Simulation summary

* m-zirconium(IV) oxide, Zr-site Cr, N↑ − N↓ equivalent to 3 μB at q = -1 and 4 μB at q = -2: HSE06 (-1/-2) charge transition level above the VBM 4.37 eV, (-1/-2) charge transition level below the CBM 0.92 eV
* amorphous indium gallium zinc oxide (In:Ga:Zn = 2:1:1 in atomic ratio) with interstitial oxygen, at a site where it rests at charge 0 as a peroxide ion, with O bonded to Ga at 1.87 Å, In at 2.22 Å, and O bonded to Zn at 2.12 Å, In at 2.13 Å, In at 2.50 Å: HSE06 (remark: a learned potential made the glass; not checked against measurements, and a related check on crystals missed; one site in one model; includes a lasting rearrangement of the glass) (0/-2) charge transition level above the VBM 1.46 eV